{"formula": "α-cristobalite SiO2(101) with 4.9 Q³ silanols/nm²", "case": "N atom (in a molecule with no bond to the surface; bonded to H, N and C; accepting an H bond from O, donating an H bond to O) of intact adsorbed MeNHNH2, adsorbate coverage of 0.61 per nm²", "xc": "r2SCAN on r2SCAN+rVV10 geometries", "ground-state QTAIM charge of N [e]": -0.80, "Bader charge on N in the core-hole state, including the charge of the hole [e]": -0.89, "increase in the adsorbate's Bader electron population with the core hole (an overestimate of the charge transfer)": 0.14}
{"formula": "monoclinic hafnium dioxide", "case": "Sc–Sc defect pair (Sc_{Hf}–Sc_{Hf}), charge -1, spin 1/2, about C1 symmetry, nucleus: O with 2 Hf at 2.01 to 2.03 Å and 1 Sc at 2.15 Å, 2.77 Å from the atom with the most spin", "xc": "PBEsol on HSE06 geometries", "remark": "this charge is never the stable one", "isotropic ¹⁷O HFCC [MHz]": -2.36, "anisotropic ¹⁷O hyperfine coupling constant b (A∥ = a + 2b) [MHz]": -7.75, "quadrupolar coupling constant χ of oxygen-17 [MHz]": 0.93, "Voronoi spin population of the atom [electrons]": 0.049}
{"formula": "hydroxylated α-Al2O3(0001) (15.3 bridging OH/nm²)", "case": "C atom (in a molecule with no bond to the surface; bonded to H, C and N; one of 2 alike) of intact adsorbed 1,3-dimethylimidazol-2-ylidene, adsorbate coverage of 0.73 per nm²", "xc": "HSE06 ΔSCF on r2SCAN+rVV10 geometries", "remark": "not checked against measurements", "core-level C 1s binding-energy shift (relative to C bonded to H, C and N in gaseous IMe) [eV]": -0.25}